* Ca2Cl3Cs2FH2 in Cmme: hybrid DFT (HSE06) relative energy vs. Fmmm ordering -2.546 meV atom⁻¹